| compound | space group | theory | result |
|---|---|---|---|
| HfTiOS | P$\bar{3}$m1, no. 164 | MACE-MPA-0 (machine-learned potential) | compression modulus 208 GPa |
| BaMgHg$_2$Al$_2$ | P$\bar{3}$m1, no. 164 | DFT-PBEsol | compression modulus 51 GPa |
| TaPdTe3S | P3m1 | r²SCAN+D3(BJ) | compression modulus 38 GPa |
| Li2MgCl2Br2 | Cmmm | PBE0 | theoretical E$_g$ 6.99 eV |